Computed values

| crystal | space group | case | functional | remark | result |
|---|---|---|---|---|---|
| A15 V3Sb | - | cell and coordinates from the r²SCAN meta-GGA | HSE06 + Boltzmann transport with a constant relaxation time | the same calculation in r2SCAN missed its lab check on Hall coefficients for a constant mean free path; this method found a gap on its coarse mesh, which may be false | ordinary RH at 295 K (low-field limit, negative if electron-like) -10.3 ×10⁻¹⁰ m³/C |
| cubic Pt3Al | - | cell and coordinates from the r²SCAN meta-GGA | r2SCAN + Boltzmann transport with a constant relaxation time | this method missed its lab check on Hall coefficients for a constant mean free path; the lattice has imaginary phonons at 295 K in one or more functionals | ordinary RH at 295 K (low-field limit, negative if electron-like) 1.90 ×10⁻¹⁰ m³/C |
| BaAl2Si2 | #139 | cell and coordinates from the r²SCAN meta-GGA | r2SCAN + Boltzmann transport with a constant mean free path | this method missed its lab check; a component's sign depends on the scattering that is assumed | ordinary low-field Hall coefficient RH for B ∥ a at 295 K (negative for electrons) 13.8 ×10⁻¹⁰ m³/C; low-field ordinary RH (295 K, H ∥ c) 3.52 ×10⁻¹⁰ m³/C; ordinary RH at 295 K (low-field limit, directional average, negative if electron-like) 10.4 ×10⁻¹⁰ m³/C |
| LaB2C2 | #127 | cell and coordinates from the r²SCAN meta-GGA | LAK + Boltzmann transport with a constant mean free path | the same calculation in r2SCAN missed its lab check | ordinary low-field Hall coefficient RH for B ∥ a at 295 K (negative for electrons) -3.20 ×10⁻¹⁰ m³/C; low-field ordinary RH (295 K, H ∥ c) -3.27 ×10⁻¹⁰ m³/C; ordinary RH at 295 K (low-field limit, directional average, negative if electron-like) -3.22 ×10⁻¹⁰ m³/C |
| NaBa2O | Cmme | r2SCAN structure, axes a < c < b | HSE06 + Boltzmann transport with a constant relaxation time | the same calculation in r2SCAN missed its lab check on Hall coefficients for a constant mean free path; without dispersion, so weakly bound layers or chains may lie too far apart | ordinary low-field Hall coefficient RH for B ∥ a at 295 K (negative for electrons) 5.06 ×10⁻¹⁰ m³/C; 295 K ordinary Hall coeff. (low field, B along b, − for electrons, + for holes) -5.64 ×10⁻¹⁰ m³/C; low-field ordinary RH (295 K, H ∥ c) -7.07 ×10⁻¹⁰ m³/C; ordinary RH at 295 K (low-field limit, directional average, negative if electron-like) -2.55 ×10⁻¹⁰ m³/C |
| eta-AuSn4 | #68 | r2SCAN cell and atomic positions, with b > a > c | PBEsol + Boltzmann transport with a constant mean free path | the same calculation in r2SCAN missed its lab check | ordinary low-field Hall coefficient RH for B ∥ a at 295 K (negative for electrons) 1.88 ×10⁻¹⁰ m³/C; 295 K ordinary Hall coeff. (low field, B along b, − for electrons, + for holes) 0.610 ×10⁻¹⁰ m³/C; low-field ordinary RH (295 K, H ∥ c) -1.08 ×10⁻¹⁰ m³/C; ordinary RH at 295 K (low-field limit, directional average, negative if electron-like) 0.469 ×10⁻¹⁰ m³/C |
| La5RuPb3 | #193 | cell and coordinates from the r²SCAN meta-GGA | PBEsol + Boltzmann transport with a constant relaxation time | the same calculation in r2SCAN missed its lab check on Hall coefficients for a constant mean free path; the mean Hall coefficient's sign depends on the scattering that is assumed; so anisotropic that a polycrystal's value can lie far from the mean | ordinary low-field Hall coefficient RH for B ∥ a at 295 K (negative for electrons) 2.11 ×10⁻¹⁰ m³/C; low-field ordinary RH (295 K, H ∥ c) 5.87 ×10⁻¹⁰ m³/C; ordinary RH at 295 K (low-field limit, directional average, negative if electron-like) 3.36 ×10⁻¹⁰ m³/C |
| ZrNi2Al5 | I4/mmm | - | r2SCAN + Boltzmann transport with electron-phonon scattering | this method missed its lab check on Hall coefficients for a constant mean free path; so anisotropic that a polycrystal's value can lie far from the mean | ordinary low-field Hall coefficient RH for B ∥ a at 295 K (negative for electrons) 5.63 ×10⁻¹⁰ m³/C; low-field ordinary RH (295 K, H ∥ c) 0.649 ×10⁻¹⁰ m³/C; ordinary RH at 295 K (low-field limit, directional average, negative if electron-like) 3.97 ×10⁻¹⁰ m³/C; lattice-scattering-limited Hall mobility at 295 K based on averages over directions 29 cm² V⁻¹ s⁻¹ |
| SrSn3 | R-3m | r2SCAN structure | r2SCAN + Boltzmann transport with a constant mean free path | this method missed its lab check | ordinary low-field Hall coefficient RH for B ∥ a at 295 K (negative for electrons) 7.51 ×10⁻¹⁰ m³/C; low-field ordinary RH (295 K, H ∥ c) 5.50 ×10⁻¹⁰ m³/C; ordinary RH at 295 K (low-field limit, directional average, negative if electron-like) 6.84 ×10⁻¹⁰ m³/C |
| PtTe | #166 | cell and coordinates from the r²SCAN meta-GGA | r2SCAN + Boltzmann transport with a constant relaxation time | this method missed its lab check on Hall coefficients for a constant mean free path; without dispersion, so weakly bound layers or chains may lie too far apart | ordinary low-field Hall coefficient RH for B ∥ a at 295 K (negative for electrons) 1.62 ×10⁻¹⁰ m³/C; low-field ordinary RH (295 K, H ∥ c) 2.00 ×10⁻¹⁰ m³/C; ordinary RH at 295 K (low-field limit, directional average, negative if electron-like) 1.75 ×10⁻¹⁰ m³/C |
| full-Heusler ScPd2Sn | - | - | RPBE + Boltzmann transport with electron-phonon scattering | the same calculation in r2SCAN missed its lab check on Hall coefficients for a constant mean free path | ordinary RH at 295 K (low-field limit, negative if electron-like) 7.33 ×10⁻¹⁰ m³/C; phonon-limited μH(295 K) 16 cm² V⁻¹ s⁻¹ |
| Zr3Cu4Si2 | P-62m | r2SCAN structure | r2SCAN+SOC + Boltzmann transport with a constant mean free path | the same calculation in r2SCAN missed its lab check; a component's sign depends on the scattering that is assumed | ordinary low-field Hall coefficient RH for B ∥ a at 295 K (negative for electrons) -9.07 ×10⁻¹⁰ m³/C; low-field ordinary RH (295 K, H ∥ c) -2.28 ×10⁻¹⁰ m³/C; ordinary RH at 295 K (low-field limit, directional average, negative if electron-like) -6.80 ×10⁻¹⁰ m³/C |
| MgAuGa | P-62m | r2SCAN structure | LAK + Boltzmann transport with a constant mean free path | the same calculation in r2SCAN missed its lab check; the mean Hall coefficient's sign depends on the scattering that is assumed | ordinary low-field Hall coefficient RH for B ∥ a at 295 K (negative for electrons) -0.489 ×10⁻¹⁰ m³/C; low-field ordinary RH (295 K, H ∥ c) 0.772 ×10⁻¹⁰ m³/C; ordinary RH at 295 K (low-field limit, directional average, negative if electron-like) -0.069 ×10⁻¹⁰ m³/C |
| NaTl-type LiCd | Fd-3m | r2SCAN structure | r2SCAN + Boltzmann transport with a constant mean free path | this method missed its lab check | ordinary RH at 295 K (low-field limit, negative if electron-like) 0.660 ×10⁻¹⁰ m³/C |
| YIrSn | Pnma | r2SCAN structure, axes b < a < c | PBEsol + Boltzmann transport with a constant mean free path | the same calculation in r2SCAN missed its lab check; a component's sign depends on the scattering that is assumed; so anisotropic that a polycrystal's value can lie far from the mean | ordinary low-field Hall coefficient RH for B ∥ a at 295 K (negative for electrons) 2.55 ×10⁻¹⁰ m³/C; 295 K ordinary Hall coeff. (low field, B along b, − for electrons, + for holes) -0.921 ×10⁻¹⁰ m³/C; low-field ordinary RH (295 K, H ∥ c) -0.042 ×10⁻¹⁰ m³/C; ordinary RH at 295 K (low-field limit, directional average, negative if electron-like) 0.529 ×10⁻¹⁰ m³/C |
| CaCu5-type LaCu5 | P6/mmm | r2SCAN structure | HSE06 + Boltzmann transport with a constant relaxation time | the same calculation in r2SCAN missed its lab check on Hall coefficients for a constant mean free path; a component's sign depends on the scattering that is assumed; so anisotropic that a polycrystal's value can lie far from the mean | ordinary low-field Hall coefficient RH for B ∥ a at 295 K (negative for electrons) 0.153 ×10⁻¹⁰ m³/C; low-field ordinary RH (295 K, H ∥ c) -12.2 ×10⁻¹⁰ m³/C; ordinary RH at 295 K (low-field limit, directional average, negative if electron-like) -3.98 ×10⁻¹⁰ m³/C |